| formula | symmetry | system | theory | remark | result |
|---|---|---|---|---|---|
| Zn2Pb2Bi3As (zinc lead bismuth arsenide) | C2 | - | HSE06 | - | elastic Debye temperature 155.9 K |
| In3NaP2Te2 | P-4m2 | -1% biaxial strain in the (001) plane | HSE06 | - | strain normal to the (001) plane 0.954 % |
| Fr3LaF6 | I4/m | - | r2SCAN+D3(BJ) | doubtful: it includes the strain energy of another functional's geometry | formation energy -3.48 eV/atom |
| W3Te2S4 | P1 | - | HSE06 | - | calculated band gap 1.43 eV |